Calculated properties

At the transition-state theory on r2SCAN+rVV10 level, the etch step (*Si)SiF3 + HCl(g) → *SiH + SiClF3(g) (HCl breaking the last Si-Si back bond; once the site has reacted with 2 F2) on Si(111), with one F on each top Si atom (1.15 nm² cell) (remark: this method missed its lab check on barriers; a lower path may exist; an adsorbed atom starts beneath the surface; other bonds change too) shows a decadic logarithm of the barrier-crossing frequency per vacant site in s⁻¹ from the gas at 1 Torr and 25 °C of -21.5, a decadic logarithm of the barrier-crossing frequency per vacant site in s⁻¹ from the gas at 1 Torr and 250 °C of -11.1, a decadic logarithm of the barrier-crossing frequency per vacant site in s⁻¹ from the gas at 1 Torr and 600 °C of -5.4 and a log₁₀[k(25 °C)/s⁻¹] for reaction from the adsorbed complex of -14.0.

According to transition-state theory on RPBE//r2SCAN+rVV10, the etch step (*O)2SiF2 + NH3(g) → (*O)SiF2(NH2) + *OH (NH3 breaking the Si-O back bond) on (0001)-oriented α-quartz (SiO₂) with 9.7 × 10¹⁴ geminal surface hydroxyls per cm² (lateral cell size: 1.44 nm²) (remark: r2SCAN+rVV10 missed its lab check on barriers; a higher saddle may lie on the way) has a decadic logarithm of the barrier-crossing frequency per vacant site in s⁻¹ from the gas at 1 Torr and 250 °C of -14.7, a decadic logarithm of the barrier-crossing frequency per vacant site in s⁻¹ from the gas at 1 Torr and 600 °C of -8.3, a log₁₀[k(25 °C)/s⁻¹] for reaction from the adsorbed complex of -23.3, a log₁₀[k(250 °C)/s⁻¹] for reaction from the adsorbed complex of -8.6 and a log₁₀[k(600 °C)/s⁻¹] for reaction from the adsorbed complex of -0.9.

According to transition-state theory on r2SCAN+rVV10, the etch step (*Si)2(*SiF)GeF + HF(g) → (*Si)2GeF2 + *SiHF (HF breaking the Ge-Si dimer bond) on Si₀.₅Ge₀.₅(100)-(2×1), with one F on each dimer atom (one Ge at the site coordinated before the step to F at 1.74 Å and Si at 2.40, 2.41 and 2.46 Å, 1.22 nm² simulation cell) (remark: this method missed its lab check on barriers; one random arrangement of the alloy) has a common logarithm of the reaction frequency per free site in s⁻¹ at 25 °C, gas supplied at 1 Torr of -15.4, a common logarithm of the reaction frequency per free site in s⁻¹ at 250 °C, gas supplied at 1 Torr of -7.4, a common logarithm of the reaction frequency per free site in s⁻¹ at 600 °C, gas supplied at 1 Torr of -3.1, a log10 of the rate coefficient in s⁻¹ for crossing the activation barrier from the adsorbed state, 25 °C of -12.4, a log10 of the rate coefficient in s⁻¹ for crossing the activation barrier from the adsorbed state, 250 °C of -1.5 and a log10 of the rate coefficient in s⁻¹ for crossing the activation barrier from the adsorbed state, 600 °C of 4.3.

At the transition-state theory on RPBE//r2SCAN+rVV10 level, the reaction SiH2Cl2(g) → SiHCl2* + H* (dissociative adsorption) at the two atoms of one dimer (bare Ge and bare Ge) on otherwise H-covered Ge(001)-2×1 (2.56 nm² cell) (remark: r2SCAN+rVV10 missed its lab check on barriers) shows a log10 of the number of barrier crossings per second per free site from the gas at 1 Torr, 300 °C of -5.6, a log10 of the number of barrier crossings per second per free site from the gas at 1 Torr, 400 °C of -4.6 and a log10 of the number of barrier crossings per second per free site from the gas at 1 Torr, 500 °C of -3.8.

According to transition-state theory on RPBE//r2SCAN+rVV10, the reaction H(g) + CH3* → CH4(g) (abstraction by a radical) at a surface Si atom on otherwise H-covered 4H-SiC(0001) (a neighbouring Si bears H, 0.98 nm² cell) (remark: r2SCAN+rVV10 missed its lab check on barriers) has a log10 of the number of barrier crossings per second per free site from the gas at 1 Torr, 1100 °C of 2.8, a log10 of the number of barrier crossings per second per free site from the gas at 1 Torr, 1350 °C of 3.3 and a log10 of the number of barrier crossings per second per free site from the gas at 1 Torr, 1600 °C of 3.7.